Calculated properties

* NbTa4N5 in P-6m2, neutral H_i defect, 40-atom cell: PBEsol (remark: doubtful: the average over energy may be far from the value at the Fermi level itself, and can even change the other way) density of states within about 0.4 eV of the Fermi level 0.070 states/eV per atom
* MnCuSb in I-4m2, Sn_Sb defect, 1 in 8: r2SCAN density of states within about 0.4 eV of the Fermi level 0.216 states/eV per atom, net spin moment of the cell 0.066 μB, largest spin moment on one atom 4.134 μB
* delta-MoN in P63mc, F_N defect (site 2 of 2), 1 in 16: LDA density of states within about 0.4 eV of the Fermi level 0.412 states/eV per atom
* CoCuInSb in Pmn21, As substituting for Sb, 25% As: optB86b-vdW density of states within about 0.4 eV of the Fermi level 0.627 states/eV per atom
* full-Heusler AlFeCo2, neutral V_Al defect, 32-atom cell: PBEsol (remark: doubtful: the average over energy may be far from the value at the Fermi level itself, and can even change the other way) density of states within about 0.4 eV of the Fermi level 0.487 states/eV per atom, spin polarisation near the Fermi level -8.61 %
* Mo5As4 in I4/m: PBEsol density of states within about 0.4 eV of the Fermi level 0.490 states/eV per atom
* NbTi4N5 in C2/m, O_N defect (next to 2 Nb and 4 Ti), 1 in 15: PBEsol density of states within about 0.4 eV of the Fermi level 0.420 states/eV per atom
* BaPd2PAs in P4mm, Sr substituting for Ba, 25% Sr: PBE (remark: doubtful) density of states within about 0.4 eV of the Fermi level 0.386 states/eV per atom
* β1-AlCu3 in Fm-3m, neutral Al_Cu defect (next to 8 Cu), 32-atom cell: PBE density of states within about 0.4 eV of the Fermi level 0.275 states/eV per atom
* TiCoGa5 in P4/mmm, Zr substituting for Ti, 1 in 4: PBE density of states within about 0.4 eV of the Fermi level 0.429 states/eV per atom
* Si6CGe5 in Cm, Ga_Si defect (site 3 of 6), 1 in 18: LDA density of states within about 0.4 eV of the Fermi level 0.116 states/eV per atom
* Ba3Sr in P63/mmc: PBEsol density of states within about 0.4 eV of the Fermi level 1.650 states/eV per atom